Computed values

| Formula | Case | Functional | Remark | Result |
|---|---|---|---|---|
| WF6 adsorbed on amorphous HfO2 with 6.7 F per nm² | coverage 0.84 per nm², intact | HSE06-D3//r²SCAN+rVV10 | not checked against measurements; one small patch, and a learned potential made the glass; the surface is metastable, as it has a lower form; a bond of the surface opens | E_ad (negative values indicate attraction to the surface) -1.45 eV |
| atomic N adsorbed on bare TiN(111), ending in Ti | 1.08 adsorbates per nm² | RPBE | the same calculation in r2SCAN+rVV10 missed its lab check; the slab's magnetism is unchecked | E_ad (negative values indicate attraction to the surface) -7.36 eV; ΔE_ads relative to ½ N2(g) -2.30 eV |
| HCl adsorbate on a hydroxylated monoclinic ZrO2(001) surface with a bridging OH coverage of 7.5 per nm² | associative (non-dissociative) adsorption at 0.93 nm⁻² | HSE06-D3//r²SCAN+rVV10 | not checked against measurements; at best metastable, as a reacted form is lower in r2SCAN+rVV10 | E_ad (negative values indicate attraction to the surface) -0.40 eV |
| Rh(acac)3 adsorbed on Rh(111) precovered with 3.8 NH per nm² | 1.57 nm² cell, acac: acetylacetonate | rev-vdW-DF2 | this method missed its lab check on clean surfaces | adsorption energy, with more negative values meaning stronger binding -1.42 eV; E_ads − E_ads(clean surface), positive if weaker 1.02 eV |
| propane adsorbed on bare Cu(111) | associative (non-dissociative) adsorption at 1.14 nm⁻² | vdW-DF2 | the same calculation in r2SCAN+rVV10 missed its lab check | E_ad (negative values indicate attraction to the surface) -0.28 eV |
| POCl3 on hydroxylated α-Al2O3(0001) with 15.3 bridging OH per nm² | associative (non-dissociative) adsorption at 0.73 nm⁻² | r²SCAN+rVV10 | not checked against measurements | E_ad (negative values indicate attraction to the surface) -0.57 eV |
| MeSO3H adsorbed on Ru(0001), with a quarter layer of O in hcp hollows (2×2) | associative (non-dissociative) adsorption at 0.99 nm⁻² | r²SCAN+rVV10 | not checked against measurements; at best metastable, as a reacted form is lower in r2SCAN+rVV10 | E_ad (negative values indicate attraction to the surface) -1.41 eV |
| adsorbed RuO4 on amorphous InGaZnO4 at an OH coverage of 6.9 groups per nm² | associative (non-dissociative) adsorption at 0.86 nm⁻² | RPBE-D3//r²SCAN+rVV10 | not checked against measurements; one small patch, and a learned potential made the glass; the surface is metastable, as it has a lower form | E_ad (negative values indicate attraction to the surface) -0.67 eV |